Crystal	Space group	System	Theory	Result
InAl7N8	Cm	Sn on In's site, an ordered alloy	DD-RSH-CAM	nearest-neighbour distance d$_{NN}$ of Sn (neighbour: N), charge +1 2.01 Å; off-centre displacement of the Sn atom at charge +1 0.01 Å; nearest-neighbour distance d$_{NN}$ of Sn (neighbour: N), charge -1 2.11 Å; off-centre displacement of the Sn atom at charge -1 0.07 Å
Si2ON2	Cmc21	Sn on Si's site	r2SCAN meta-GGA	nearest-neighbour distance d$_{NN}$ of Sn (neighbour: N), charge -2 2.07 Å; off-centre displacement of the Sn atom at charge -2 0.60 Å